Computed values

Formula  Space group  Method  m_e* [mₑ]
RbLiCdO2  P3m1  MVS  0.35